formula; case; functional; remark; result
silanol-terminated SiO2 (α-cristobalite, (101) face) with 4.9 single ≡Si–OH sites per nm²; "Zr atom (in C6H18N3O3Zr; bonded to 3 N, and to 2 O of the surface) of the adsorbed product of the step O-Zr(NMe2)3* + O3 → O-Zr(NMe2)2(NMeCH2-OOOH)* (earlier: Zr(NMe2)4 binds at O-H and loses NMe2 as HNMe2), θ = 0.61 nm⁻²"; HSE06 ΔSCF on r2SCAN+rVV10 geometries; "not checked against measurements; the product may have lower forms; less sure for a transition metal in a compound"; CLS of Zr 3d5/2 relative to Zr coordinated to 4 N in Zr(NMe2)4 vapour 1.25 eV
monoclinic HfO2; Li_i–La_Hf complex, charge +2, spin 1, about C1 symmetry, nucleus: Li with 5 O at 1.80 to 2.26 Å and 3 Hf at 2.51 to 2.78 Å, part of the defect, 2.03 Å from the atom with the most spin; DD-PBE0 on HSE06 geometries; -; "⁷Li Fermi contact coupling A_iso -2.18 MHz; anisotropic ⁷Li hyperfine constant b (A∥ = a + 2b) -0.81 MHz; C_Q(⁷Li) 0.20 MHz; N↑ − N↓ in the atom's Voronoi cell -0.008 electrons"